Crystal; Symmetry; Theory; Remark; Magnetic moment [μB per atom]
Cr9Li5O14; Pm, no. 6; r²SCAN+U; the magnetic order is undecided; 0.11
SnMnNa2S4; I-4, no. 82; DFT (r2SCAN); -; 0.00
YbBrF; P4/nmm, no. 129; PBE0; -; 0.00
In2Ba3P4; C2/c, no. 15; r²SCAN+rVV10; -; 0.00
Mn2As2O5; C2, no. 5; r²SCAN+U; -; 0.00
Cu2FeI4; I-42m; r²SCAN+rVV10; -; 0.00
FeMgCsP2; P2_1/c, no. 14; r²SCAN+rVV10; -; 0.00
Cu2CoO3; Cmc21; DFT (r2SCAN); -; 0.00
SrCoOSe; R3m; r²SCAN+rVV10; -; 0.00
SnBaLi2; P6_3mc, no. 186; DFT (r2SCAN); -; 0.00
IrSeI; Pnma, no. 62; r²SCAN+rVV10; -; 0.00
Os6Ni4Ti5Hf5; Pmm2, no. 25; DFT (r2SCAN); -; 0.00
GaAuHf; F-43m, no. 216; DFT (r2SCAN); -; 0.00
Lu2CO; R-3m; DFT (r2SCAN); -; 0.00
Na2RhH2; I4/mmm; rev-vdW-DF2; -; 0.00
Bi2AuRb5; P6_3/mmc, no. 194; r²SCAN+rVV10; -; 0.00